First-principles data

reaction Ir(C2H4)2(acac)* → Ir(C2H4)2* + acac* on Ir(211) precovered with 2.2 Si per nm², 1.82 nm² cell, acac: acetylacetonate; optB88-vdW//rev-vdW-DF2 (remark: the same calculation in rev-vdW-DF2 missed its lab check on clean surfaces' barriers; an adsorbed state may be short-lived); activation energy (E<sub>a</sub>) relative to the adsorbed reactant state 0.58 eV
decomposition of surface-bound NH<sub>3</sub> to surface-bound NH<sub>2</sub> and H on Ru(0001) with 6.9 coadsorbed CH<sub>3</sub> per nm², 1.02 nm² cell; r2SCAN+rVV10//rev-vdW-DF2 (remark: the same calculation in rev-vdW-DF2 missed its lab check on clean surfaces' barriers); activation energy (E<sub>a</sub>) relative to the adsorbed reactant state 1.23 eV; activation barrier for the back reaction starting from separately adsorbed products 1.06 eV; E<sub>TS</sub> − E(gas-phase reactant) 0.31 eV; E<sub>TS</sub>(covered) − E<sub>TS</sub>(clean), both relative to the gas phase 0.38 eV
conversion of adsorbed 1,3-cyclohexadiene into cyclo[CH<sub>2</sub>CHCHCHCHCH]* and H* on Mo(110) precovered with 1.8 CH<sub>2</sub>CHCHCH<sub>2</sub>/nm², 1.12 nm² cell, chd: 1,3-cyclohexadiene; RPBE//rev-vdW-DF2 (remark: the layer has a lower arrangement that the search missed); activation energy (E<sub>a</sub>) relative to the adsorbed reactant state 0.24 eV; E<sub>TS</sub>(covered) − E<sub>TS</sub>(clean), both relative to the gas phase 0.36 eV
the reaction AlF2* → AlF* + F* on Rh(100); r2SCAN+rVV10//rev-vdW-DF2 (remark: the same calculation in rev-vdW-DF2 missed its lab check); activation energy (E<sub>a</sub>) relative to the adsorbed reactant state 0.84 eV
the reaction SiH3CH3* → SiH2CH3* + H* on Si-terminated CoSi2(111) precovered with 3.4 acac per nm², 1.49 nm² cell, acac: acetylacetonate; optB88-vdW//rev-vdW-DF2 (remark: the same calculation in rev-vdW-DF2 missed its lab check on clean surfaces' barriers; the surface itself rearranges; the layer has a lower arrangement that the search missed; the reactant is unbound in this method, so this means little); activation energy (E<sub>a</sub>) relative to the adsorbed reactant state 0.71 eV
the reaction Sc(MeCp)* → Sc* + (MeCp)* on Sc/Si-terminated ScSi(010) (axes c < a < b); r2SCAN+rVV10//rev-vdW-DF2 (remark: the same calculation in rev-vdW-DF2 missed its lab check; the saddle has no imaginary mode on a rigid slab; DFT didn't follow the whole path); activation energy (E<sub>a</sub>) relative to the adsorbed reactant state 1.23 eV
reaction Ti(CH3)2Cp2* → Ti(CH3)2(Cp)* + (Cp)* on Si-terminated C54-TiSi2(111) precovered with 2.8 (Cp) per nm², 1.82 nm² cell; rev-vdW-DF2 (remark: this method missed its lab check on clean surfaces' barriers); activation energy (E<sub>a</sub>) relative to the adsorbed reactant state 2.18 eV; E<sub>TS</sub> − E(gas-phase reactant) 1.43 eV; E<sub>TS</sub>(covered) − E<sub>TS</sub>(clean), both relative to the gas phase 0.96 eV
the reaction HCHO* → CH2* + O* on Al/Ru-terminated RuAl(110); rev-vdW-DF2 (remark: this method missed its lab check); activation energy (E<sub>a</sub>) relative to the adsorbed reactant state 0.69 eV; E<sub>TS</sub> − E(gas-phase reactant) -1.04 eV
the reaction AlH2(CH3)* → AlH(CH3)* + H* on Al-terminated NiAl(100); RPBE//rev-vdW-DF2; activation energy (E<sub>a</sub>) relative to the adsorbed reactant state 0.36 eV; E<sub>TS</sub> − E(gas-phase reactant) -1.93 eV